Simulation summary

According to LAK on r2SCAN geometries, an In atom (bonded to 5 O and 1 H; to 5 O without the defect; 2.10 Å from the defect) at interstitial H (charge -1; as H on metal; nearest metals In at 1.9 Å, In at 2.1 Å, Ga at 2.8 Å, In at 3.0 Å and Ga at 3.0 Å) in amorphous In-Ga-Zn oxide (In:Ga:Zn = 1:4:1) (remark: such values missed their lab check, which had only other elements; a learned potential made the glass; usually not the lowest form at this charge) has a ¹¹⁵In C_Q of 118 MHz.
At the r2SCAN+rVV10 level, the band of the C-C stretch of CH3 bonded to C (mixed with the rock of CH3 bonded to C; the higher in wavenumber of 2 such; 2 modes per cell) at the reacting site after the step O-H* + Hf(OEt)4 → O-Hf(OEt)3* + EtOH on OH-terminated α-cristobalite SiO2(101) with 4.9 single Si-OH groups per nm² (cell covering 1.6 square nanometres) (remark: not checked against measurements; the product may have lower forms) shows an absolute IR intensity A per cell (E-field perpendicular to the surface) of 57 km/mol.
According to PBEsol, perovskite CaTiO3 with 2 In for Ti and 1 O vacancy in 8 formula units (lowest arrangement found, stress-free, space group P1, pseudocubic axes a ≤ b ≤ c) (remark: the same calculation in r2SCAN+rVV10 missed its lab check; the cell is polar, so this may be a frozen ferroelectric's response) has an ω_soft (E ∥ a) of 76 cm-1, an ω_soft (E ∥ b) of 106 cm-1, a soft phonon frequency for polarization along c of 76 cm-1, a relative contribution of the soft mode to the lattice dielectric constant along a of 0.13, a relative weight of the soft mode in the phonon part of the permittivity (E ∥ b) of 0.22 and a c-axis soft-mode contribution normalized to the c-axis ionic dielectric constant of 0.13.
According to PBEsol ΔSCF on HSE06 geometries, an O atom (bonded to 2 Ga at 1.81 to 1.91 Å and 1 Zn at 1.94 Å; 2.7 Å from the defect's centre; 2.3 Å into the amorphous In3GaZn2O8 from the interface) at an O vacancy with added NH (charge +3; spin moment 1 μB; 1.0 Å into the amorphous In3GaZn2O8 from the interface) in a stack of a-Al2O3 on a-In3GaZn2O8 (remark: atoms' shifts narrowly missed their lab check; one small model of the interface; includes a wider rearrangement of the stack; atoms move off their sites) has an O 1s ΔBE (initial-state part, ref. mean BE inside a-In3GaZn2O8 without the defect) of 0.33 eV and a core-hole screening part of the oxygen 1s XPS peak shift from the mean position inside the defect-free amorphous In3GaZn2O8 layer of 0.36 eV.
According to harmonic transition-state theory on RPBE//rev-vdW-DF2, the reaction Si2H6* → 2 SiH3* on Mo(110) precovered with 3.6 Br per nm² (1.12 nm² cell) (remark: an adsorbed state may be short-lived; the barrier may be far too high, as the path may not begin at the reactant's lowest pose; only an estimate, as no saddle converged) has a base-10 logarithm of the per-site reverse rate constant in s⁻¹ at 300 °C and unit coverages of 4.6.
At the r2SCAN+rVV10 level, the reaction O(surface) + F2(g) → 2 F(surface) + 1/2 O2(g) on fluorinated anatase TiO2(001) (F_term = 4.7 nm⁻²) after exchanging 2.3 O nm⁻² for 2 F each (simulation cell with a 1.28 nm² cross-section parallel to the surface) (remark: not checked against measurements; a rebuilt layer, which a real surface needn't reach) shows a cumulative average reaction energy up to this coverage, starting from zero of -4.68 eV.
According to PBEsol ΔSCF on r2SCAN geometries, Ga on Si's site next to a vacancy of C in 4H-SiC (space group P63mc) (4H polytype, charge -1, on the C site with 4 Si at 1.89 Å and the Si site with 4 C at 1.89 to 1.90 Å, atom: Si with 3 C at 1.88 to 1.97 Å, 1.9 Å from the defect) (remark: such values missed their lab check; the frozen core may make Si's shifts 10 to 20% too large) has a Si 2p BE shift referenced to the same crystallographic site in the pristine host of -1.12 eV and a Si 2p XPS chemical shift vs. the mean of all silicon sites in the defect-free crystal of -1.10 eV.
According to RPBE//rev-vdW-DF2, Al(CH3CH(CH2)CH3)2 adsorbed on Al/Cu-terminated θ-CuAl2(101) (remark: the same calculation in rev-vdW-DF2 missed its lab check) has a formation energy with Al(s), CH4(g) and H2(g) as reference states of 6.27 eV.
According to PBEsol + non-self-consistent spin-orbit coupling on rescaled r2SCAN geometries, a free-standing 1.62 nm thick (10-10) film of NbSi2 (space group P6222) (23 atomic layers, both faces Si-terminated and cut 0.66 Å above the next Si layer) has a DOS at EF of 0.532 states/(eV atom).
According to r2SCAN, an O atom (bonded to 1 In and 3 Zn; 3.24 Å from the defect) at interstitial H (charge -1; as a hydroxyl; nearest metals Zn at 2.4 Å, Zn at 2.5 Å, In at 2.9 Å, Zn at 3.0 Å and In at 3.1 Å) in amorphous In-Zn oxide (In:Zn = 1:2) (remark: not checked against measurements; a learned potential made the glass; it may ionize in a larger cell; metals trap two of the electrons, and in HSE06 such forms are almost never as stable as charge +1; includes a lasting rearrangement of the glass; without the cell's charged background, about 0.2 eV higher per unit of positive charge; with the core hole its sign may differ) has an O 1s binding energy shift without final-state effects, relative to the O average in the defect-free film of -0.05 eV and an initial-state O 1s core-level shift (CLS) from the same atom's binding energy in the pristine structure of -0.11 eV.
At the optB88-vdW//rev-vdW-DF2 level, the reaction RuCp2(g) + 5 H2(g) → Ru(s) + 5 C2H4(g) (remark: this method missed its lab check, putting depositions too far uphill) shows a ΔrG at 200 °C, pi = 1 bar for every gas of 0.03 eV, a ΔrG at 300 °C, pi = 1 bar for every gas of -0.03 eV and a ΔrG at 400 °C, pi = 1 bar for every gas of -0.07 eV.
At the r2SCAN+rVV10 level, the band of the skeletal bend at Hf bonded to six O (mixed with the skeletal bend at Hf bonded to Cl and six O; antisymmetric Hf-O stretch of OH bonded to two Hf; one mode per cell) at the reacting site after the step O-H* + O-HfCl3* → (O)2HfCl2* + HCl (earlier: HfCl4 binds at O-H and loses Cl as HCl) on OH-terminated amorphous HfO2 (6.7 OH nm⁻²) (cell covering 1.2 square nanometres) (remark: not checked against measurements; one small patch, and a learned potential made the glass; the product may have lower forms; less sure, as it couples to atoms that were held) shows an absolute IR intensity A per cell (E-field perpendicular to the surface) of 1.6 km/mol.
At the optB88-vdW//rev-vdW-DF2 level, the reaction H2* → 2 H* on Rh(111) precovered with 2.5 Me-amd per nm² (1.57 nm² cell, Me-amd: N,N'-dimethylacetamidinate) (remark: the same calculation in rev-vdW-DF2 missed its lab check on clean surfaces' barriers) shows a reverse Ea relative to isolated adsorbed products of 0.63 eV and an Ea,app (from the gas-phase reactant) of -0.26 eV.
According to r2SCAN, P21/c Hf0.75Zr0.25O2 with 6.25% of the cations replaced by Ca, charge-balanced by O vacancies at 3.12% site concentration (fully relaxed Hf23Zr7Ca2O62 supercell, one special quasi-random structure) has a tr(ε^S)/3 (static, relative) of 17.9, a lowest eigenvalue of the clamped static dielectric tensor of 15.1, a second-largest principal static permittivity at constant strain of 18.8 and a largest principal static relative permittivity ε^S of 19.7.
According to r2SCAN, an O atom (bonded to 2 In and 1 Zn; 3.30 Å from the defect) at interstitial H (charge -1; as H on metal; nearest metals In at 1.8 Å, In at 1.9 Å, In at 3.1 Å, In at 3.3 Å and Ga at 3.4 Å) in amorphous oxide with a metal composition of In:Ga:Zn = 3:1:1 (remark: not checked against measurements; a learned potential made the glass; usually not the lowest form at this charge; without the cell's charged background, about 0.2 eV higher per unit of positive charge; with the core hole its sign may differ) has an O 1s binding energy shift without final-state effects, relative to the O average in the defect-free film of -0.32 eV and an initial-state O 1s core-level shift (CLS) from the same atom's binding energy in the pristine structure of -0.20 eV.
At the LAK on r2SCAN geometries level, an O atom (bonded to 2 In and 2 Ga; 3.49 Å from the defect) at an O vacancy holding one H (charge +1; as H on metal; the missing O was bonded to 1 In and 2 Ga; nearest metals Ga at 1.8 Å, Ga at 2.0 Å, In at 2.6 Å, In at 3.3 Å and In at 3.3 Å) in amorphous In-Ga mixed oxide with a molar In-to-Ga ratio of 2:1 (remark: such values missed their lab check; a learned potential made the glass) shows a ¹⁷O NMR quadrupolar coupling parameter C_Q of 2.04 MHz.
At the HSE06 ΔSCF on r2SCAN+rVV10 geometries level, a C atom (in a molecule with no bond to the surface; bonded to H, 2 C and Ru; C-C 1.44 to 1.52 Å, C-Ru 2.15 Å; one of 4 alike) of intact adsorbed (benzene)(1,3-cyclohexadiene)ruthenium on amorphous Al2O3 surface at a coverage of 7.2 OH per nm² (adsorbed at an areal density of 0.90/nm²) (remark: not checked against measurements; one small patch, and a learned potential made the glass; the surface is metastable, as it has a lower form) shows a core-level C 1s binding-energy shift (relative to C bonded to H, 2 C and Ru in gaseous Ru(C6H6)(chd), a mean over 4 such atoms) of -0.83 eV.
At the HSE06 on r2SCAN geometries level, an O atom (bonded to 4 Zn at 1.87 to 2.27 Å) in amorphous Ga-Zn mixed oxide with a molar Ga-to-Zn ratio of 1:5 (defect-free quenched configuration #6) (remark: such values missed their lab check; a learned potential made the glass) shows a ¹⁷O NMR quadrupolar coupling parameter C_Q of -3.21 MHz.
At the rev-vdW-DF2//r2SCAN+rVV10 level, the reaction AlBr* + F* + HBr(g) → AlBr2* + HF(g) at a top Al atom (originally bonded to 6 F) on (01-12) surface of α-AlF3 at its hexacoordinate site (simulation cell with a 1.92 nm² cross-section parallel to the surface) (remark: not checked against measurements; a state may be metastable) shows a reaction energy for uptake of the ligand of 0.90 eV.
At the rev-vdW-DF2//r2SCAN+rVV10 level, the etch step (*Si)2(*SiH)GeH → the surface without it + GeH2(g) (GeH2 leaving, with its neighbour's H) on Si0.5Ge0.5(100)-(2×1):H (one H per dimer atom) (at the Ge that starts bonded to H at 1.54, Si at 2.40, Si at 2.41 and Si at 2.44 Å, whose 2.41 Å bond breaks, whose 2.40 Å bond breaks, whose 2.44 Å bond breaks, 1.22 nm² cell) (remark: r2SCAN+rVV10 missed its lab check on barriers; for the first to leave a perfect terrace; one random arrangement of the alloy; the products lie above the transition state; the saddle covers only part of the step) shows a reaction barrier height of 1.39 eV.
At the r2SCAN level, substitutional Sn on the C site at the 30° Shockley partial dislocation in cubic carbon (C) (space group Fd-3m) (Burgers vector 1/6⟨112⟩, line along ⟨110⟩, glide plane (111), core structure: glide set, with its core atoms paired along the line, one defect per 10.1 Å of line) (remark: this method missed its lab check in Si) shows a defect–dislocation interaction energy, attraction counted as positive, Fermi energy 0.07 eV above the valence band edge of 3.38 eV and a defect–dislocation interaction energy, attraction counted as positive, Fermi energy 4.16 eV above the valence band edge of 4.60 eV.
At the r2SCAN+rVV10//rev-vdW-DF2 level, SiH3SiH* → SiH3* + SiH* on the Si-terminated ZrSi2(021) surface (c < a < b) (remark: not checked against measurements; a bond is so stretched that an adsorbate may be little more than its pieces) shows a surface reaction energy ΔE, each adsorbate in its own cell of -0.87 eV.
According to detailed balance with unit sticking on rev-vdW-DF2, cyclo[CH(SiCl3)CHCHCHCH] adsorbed on Mo/Si-terminated tetragonal MoSi2(110) (remark: this method missed its lab check on binding energies; some starts fell apart, so it may be short-lived) has a log10 k_des(200 °C) in s⁻¹ of 0.5, a log10 k_des(300 °C) in s⁻¹ of 3.8 and a log10 k_des(400 °C) in s⁻¹ of 6.1.
At the r2SCAN+rVV10 level, the reaction Si-O + H2 → Si-H + H-O of one molecule with one Si-O bond in a-SiOₓ (x = 1.75, Si40O70 model) (post-reaction structure for a 1.61 Å scissile bond chosen as representative, where the attacked silicon had 4 O ligands and the leaving oxygen bound 2 Si at 123° to the bond) (remark: the glass is a bond-switching model) shows a separation between the Si under attack and the departing O of 2.89 Å, a Si–H distance (attacked atom to the molecule's attacking atom) of 1.43 Å, a H(attacking)–H(transferred) distance of 3.10 Å and an interatomic distance between the departing O and the migrating H of 0.97 Å.
According to optB88-vdW//rev-vdW-DF2, the elementary step AlI* → Al* + I* on the Al-terminated (100) surface of NiAl (remark: this method puts whole depositions too far uphill) has a surface reaction energy ΔE, each adsorbate in its own cell of -0.44 eV.
According to PBEsol, F diffusion along the Σ3 (112)[1-10] symmetric tilt grain boundary in fcc Ir (remark: the same calculation in r2SCAN missed its lab check) has an activation energy Q for diffusion parallel to [1-10], incl. any defect formation of 1.85 eV, an activation energy Q for diffusion parallel to [11-1], incl. any defect formation of 3.56 eV, a minimum activation energy over directions, referenced to bulk diffusion of -1.42 eV and a minimum Qgb plus segregation energy, relative to lattice diffusion of -2.76 eV.
According to HSE06 on r2SCAN geometries, an O atom (bonded to 3 In and 1 Zn; 2.92 Å from the defect) at an O vacancy holding one H (charge +1; as H on metal; the missing O was bonded to 2 In and 2 Zn; nearest metals Zn at 1.9 Å, In at 2.1 Å, Zn at 2.6 Å, In at 3.0 Å and In at 3.6 Å) in amorphous In-Zn mixed oxide with a molar In-to-Zn ratio of 1:1 (remark: such values missed their lab check; a learned potential made the glass) has a ¹⁷O NMR quadrupolar coupling parameter C_Q of -3.66 MHz.
According to PBEsol on HSE06 geometries, an O vacancy (charge 0; 5.6 Å into the amorphous SiO2 from the interface; nearest its centre are Si at 1.3 Å, Si at 1.3 Å and O at 2.3 Å) in a stack of (001)Si/SiO2 structure (model no. 3) (remark: atoms' shifts narrowly missed their lab check; one small model of the interface) has an initial-state Si 2p core-electron binding energy shift (ΔCEBE) induced by the defect on one atom lying 3.8 Å from its centre, the lower in value of 2 classes at that radius of 0.00 eV, a defect-induced initial-state Si 2p binding-energy shift for one atom 3.8 Å from the defect center (higher-valued of 2 site types at that distance) of 0.09 eV, a defect-induced initial-state O 1s CLS of a single atom at 3.8 Å from the centre of the defect of 0.00 eV, a defect-induced initial-state Si 2p CLS of a single atom at 3.9 Å from the centre of the defect of 0.08 eV, a defect-induced initial-state O 1s CLS of a single atom at 3.9 Å from the centre of the defect of 0.02 eV and a defect-induced initial-state O 1s CLS of a single atom at 4.0 Å from the centre of the defect of -0.01 eV.
At the HSE06 level, a nearest-neighbor N_O–Y_Hf pair in tetragonal hafnium silicate (HfSiO4) (space group I41/amd) (most stable configuration of each charge state) (remark: the supercell may bias an open shell's anisotropy; not checked against measurements) shows a dE_f/dε for biaxial strain in the (001) plane, tension positive, q = 0 of -220 meV/%, a dE_f/dε for uniaxial stress ∥ [100] (ε > 0 in tension, q = 0, min. over orientations) of -140 meV/% and a dE_f/dε for uniaxial stress ∥ [100] (ε > 0 in tension, q = 0, max. over orientations) of -69 meV/%.
According to RPBE on r2SCAN geometries, substitutional V on the Ru site in amorphous Ru72B28 (mean of the per-site values) (remark: not checked against measurements; a learned potential made the glass; sites were chosen for an easy hop of the host's atom) has a defect-pair binding energy with a neighbouring V_Ru (positive: attractive, negative: repulsive) of -0.04 eV and a migration barrier into a neighboring Ru vacancy of 0.56 eV.
According to HISS, gallium interstitial near the heterointerface of an amorphous HfO2 film on amorphous In3GaZn2O8 (0.1 Å into the amorphous HfO2 from interface 2, bonded to 5 O at charge +3) (remark: one site in one model; shallow levels aren't counted; includes a wider rearrangement of the stack) has an only stable charge state within the gap of amorphous In3GaZn2O8 of 3 e.
At the LAK with a full core hole on r2SCAN geometries level, an O atom (of a hydroxyl; neighbours Ga at 1.87 Å (which has 4 O), Ga at 1.91 Å (4 O); H at 1.009 Å; 1.01 Å from the defect) at interstitial H (charge +1; as a hydroxyl; nearest metals Ga at 2.4 Å, Ga at 2.5 Å, Ga at 2.5 Å, Zn at 3.0 Å and Ga at 3.1 Å) in amorphous Ga-Zn mixed oxide with a molar Ga-to-Zn ratio of 5:1 (remark: such values missed their lab check; a learned potential made the glass) shows a chemical shift of the O K absorption edge onset vs. the same atom with the defect absent of 2.41 eV and an O K-edge XANES centroid shift (same atom, with defect minus without) of 1.20 eV.